Calculated properties

boron arsenide (BAs) in F-43m, fully relaxed (110)[1-10] shear deformation; r2SCAN; strain energy at 21% shear strain 198.1 meV per atom; strain energy at 24.5% shear strain 262.9 meV per atom; strain energy at 28% shear strain 333.4 meV per atom; strain energy at 31.5% shear strain 408.7 meV per atom; strain energy at 35% shear strain 487.8 meV per atom; strain energy at 38.5% shear strain 570.0 meV per atom